Simulation summary

Within PBE0-D3(BJ)/SMD//B3LYP-D4 with 12 explicit outer waters, the aqueous equilibrium [Ba(H2O)9]²⁺ + C3H2O4²⁻ ⇌ [Ba(C3H2O4)(H2O)6] + 3 H2O (ligand, in any protonation state: malonate) (remark: the same calculation in ωB97M-V/SMD missed its lab check; the method's mean absolute error on like measurements is 2.2 log units) is found to have a log10 of the binding constant at 25 °C of 2.3. Within ωB97X-D3(BJ), gaseous Zr(iPr)(OMe)3 (name: isopropyltrimethoxozirconium) is found to have a zero-point energy of 5.902 eV. an isolated system of one neutral carbon atom and one neutral lead atom (lowest-energy state found, with respect to the isolated atoms) was studied in scalar-relativistic ωB97M-V (remark: not checked against measurements; lacks spin-orbit coupling, which matters here), where its interaction energy (1.4 Å apart) equals 7.342 eV, its interaction energy (1.5 Å apart) equals 3.474 eV, its interaction energy (1.6 Å apart) equals 1.088 eV, its interaction energy (1.8 Å apart) equals -1.693 eV and its interaction energy (2 Å apart) equals -2.582 eV. Within RPBE//rev-vdW-DF2, Cl adlayer on the Si-terminated Mo<sub>5</sub>Si<sub>3</sub>(110) surface (1.01 nm² surface supercell) (remark: not checked against measurements; the surface itself rearranges; at best metastable in rev-vdW-DF2) is found to have a mean formation energy per adsorbate (10.9 per nm², against Cl2(g)) of -1.12 eV. Within harmonic transition-state theory on optB88-vdW//rev-vdW-DF2, dissociation of adsorbed CH<sub>3</sub>C(O)CHC(CH<sub>2</sub>)O into adsorbed CH<sub>3</sub>C(O)CHCCH<sub>2</sub> and an adsorbed O atom on Si-terminated IrSi(011) (axes b < a < c) (remark: the same calculation in rev-vdW-DF2 missed its lab check on barriers) is found to have a log10 of the forward rate constant in s⁻¹ (200 °C) of 1.8, a log10 of the forward rate constant in s⁻¹ (300 °C) of 4.0, a log10 of the forward rate constant in s⁻¹ (400 °C) of 5.5 and a log10 of the backward rate constant in s⁻¹ (300 °C, per site at unit coverages) of 9.3. AlPdLi<sub>2</sub> (F-43m) (r2SCAN-relaxed structure) was studied in DFT-PBEsol, where its mean Fermi velocity equals 9.20 ×10⁵ m/s. Cleavage along the (01-12) plane of lithium niobate (R3c) (LiNbO<sub>3</sub> prototype, cleavage through the 0.98 Å interlayer gap, complementary Li and O terminations) was studied in DFT-r2SCAN (remark: not checked against measurements), where its peak traction (in rigid separation) equals 19.2 GPa and its opening at the peak traction equals 0.49 Å. the precursor complex in the gas-phase ligand metathesis of RhCl3 with Al(C2H5)3 giving Rh(C2H5)Cl2 and Al(C2H5)2Cl (2S+1 = 1) was studied in ωB97X-D3(BJ) (remark: a ground state's spin is unsure), where its entropy at 298 K and 1 bar relative to the separated reactants equals -206.7 J/(mol K). Within r2SCAN on r2SCAN+rVV10 geometries, a C atom (in C6H14NSi; bonded to H, N and 2 C; one of 2 alike) of reacted SiH3(NiPr2) (split into C6H14NSi (on Rh) and 3 × H (on Rh)) on bare (111)-oriented rhodium surface (coverage 1.01 × 10¹⁴ cm⁻²) (remark: other products may be lower) is found to have a Bader charge of C (ground state) of 0.41 e. Within r2SCAN+rVV10, the Wulff shape of α (corundum, R-3c) Al2O3 (bare, built from the faces (0001), (01-12), (10-10), (11-20)) (remark: not checked against measurements) is found to have an area share of the (11-20) faces of 16 %, an area share of the (0001) faces of 17 %, an area share of the (01-12) faces of 57 % and an area share of the (10-10) faces of 10 %. the gas-phase reaction SiH3(OiPr) → SiH4 + Me2CO was studied in ωB97M-V//PBE0-D3(BJ) (remark: not checked against measurements), where its activation enthalpy at 298 K (one step) equals 277.3 kJ/mol, its Gibbs energy of activation at 298 K and 1 bar (one step) equals 283 kJ/mol, its Gibbs energy of activation at 500 K and 1 bar (one step) equals 285 kJ/mol and its Gibbs energy of activation at 700 K and 1 bar (one step) equals 288 kJ/mol. Within scalar-relativistic r2SCAN, an isolated system of one neutral vanadium atom and one neutral germanium atom (lowest-lying state found, taken as positive with the positive pole at Ge) is found to have a dipole moment (2 Å apart) of -2.81 D and a dipole moment (2.2 Å apart) of -3.14 D. Within harmonic transition-state theory on optB88-vdW//rev-vdW-DF2, the reaction Cu(dmap)2* → Cu(CH3N(CH3)CH2C(CH3)O)(dmap)* + H* on Al-terminated θ-CuAl2(001) precovered with 1.6 dmap per nm² (1.83 nm² cell, dmap: 1-dimethylamino-2-propoxide) (remark: the same calculation in rev-vdW-DF2 missed its lab check on clean surfaces' barriers; the layer rearranges into a higher form than its reference, and a lower one may exist; may be too fast, as any rise to the separated fragments isn't counted) is found to have a log10 of the forward rate constant in s⁻¹ (200 °C) of 1.5, a log10 of the forward rate constant in s⁻¹ (300 °C) of 3.6, a log10 of the forward rate constant in s⁻¹ (400 °C) of 5.1 and a log10 of the reaction probability per collision from the gas (300 °C, if the layer doesn't block it) of 0.0. Within DFT-HSE06, the V<sub>N</sub>–V<sub>Si</sub> center in β-silicon nitride (minimum-energy configuration at every charge state) (remark: the supercell may bias an open shell's anisotropy; not checked against measurements) is found to have a slope of the formation energy with tensile biaxial strain in the (001) plane (charge 0) of -177 meV/%, a slope of the formation energy with tensile strain under uniaxial stress along [100] (charge 0, minimum over orientations) of -124 meV/% and a slope of the formation energy with tensile strain under uniaxial stress along [100] (charge 0, maximum over orientations) of 6 meV/%. N<sub>2</sub>H<sub>4</sub> on Cp-precovered Mo(110) (2.3 Cp/nm²) (1.75 nm² surface supercell) was studied in rev-vdW-DF2 (remark: this method missed its lab check on clean surfaces; the clean surface's cell may differ in width), where its change in adsorption energy from the clean surface (positive if weaker) equals 0.46 eV. Within ωB97M-V//ωB97X-D3(BJ), the HOPHO + OH⁺ product channel in the gas-phase dissociation of H<sub>3</sub>PO<sub>3</sub>⁺ (parent molecule: phosphonic acid) (remark: not checked against measurements) is found to have a dissociation energy at 0 K of 7.42 eV.